formula & symmetry & case & expt. & theory & result \\
\hline
MnSn2 & I4/mcm & - & formation enthalpy = -27.4 kJ/mol (tetragonal, 298 K) & r²SCAN+rVV10 & E_f -0.04 eV atom⁻¹ \\
La3Ru2N6 & I4/mmm, #139 & - & - & r²SCAN & net spin moment 0.00 μB per atom \\
Ag2SnBr6 & P-31m, #162 & - & - & HSE & calculated bandgap energy 1.96 eV \\
HoPd2Ge & Pnma, #62 & - & - & GGA-PBE & E_f -0.91 eV atom⁻¹ \\
Sr3Fe2O6 & Imm2, #44 & - & - & r²SCAN+U & mass per unit volume 5.18 g/cm^3; electronic density of states at the Fermi level N(EF) 0.06 per eV per atom \\
BiAsPoS2 & P21/c, #14 & - & - & r²SCAN+rVV10 & V/N 27.9 Å3/atom \\
lead sesquioxide & R-3, #148 & - & Pb2O3 (monoclinic, P21/c): density = 10.05 g/cm³ & r²SCAN & mass per unit volume 8.61 g/cm^3; formation energy ΔEcp relative to the most competing phases 29 meV/atom; cohesive energy Ec 3.91 eV atom⁻¹ \\
Ti3SbH3 & Pm-3n, #223 & (211) slab & - & PET-MAD, on a structure that it relaxed and DFT didn't & hydrogen adatom adsorption energy Ead predicted by an ML potential on its own relaxed structure -0.80 eV \\